First-principles data

Within HSE, S2Sb2Se (Pnma) (carriers: electrons) is found to have a smallest HSE06 direct gap between the first and second conduction bands near the band edge (up to 5 eV) of 0.00 eV and a limited conduction-band DOS effective mass from HSE06 of 0.94 m0.